Calculated properties

ordered Sn0.875Ge1.125O3 (R3) by DFT (r2SCAN) → hole Fröhlich coupling constant α 1.62, large hole polaron binding energy 116.0 meV, m_pol* (large hole polaron) 0.901 m_0, high-frequency relative permittivity used in polaron modelling 4.07, static dielectric constant ε0 in the Fröhlich polaron model 9.2, average LO phonon energy 70 meV